First-principles data

Compound & Symmetry & Functional & Remark & Bulk/shear modulus ratio & Compressional wave velocity [km/s] & Shear-wave speed c_s [km/s] & v_m [km/s] & Θ_D [K] & Minimum lattice contribution to the thermal conductivity [W/(m·K)] \\
\hline
2H-LaBr2 & - & r2SCAN+rVV10 & - & 1.77 & 2.74 & 1.55 & 1.73 & 159 & 0.31 \\
TiMn12 & P-4m2 & r²SCAN & metallic, and in good metals electrons carry most of the heat & 1.11 & 4.96 & 3.17 & 3.49 & 422 & 1.0 \\
La2ZnO4 & Pnma & r²SCAN & - & 2.42 & 5.10 & 2.63 & 2.95 & 340 & 0.87 \\
Ba8GaSn2 & C2/m & r²SCAN & metallic, and in good metals electrons carry most of the heat & 1.65 & 2.52 & 1.46 & 1.62 & 135 & 0.24 \\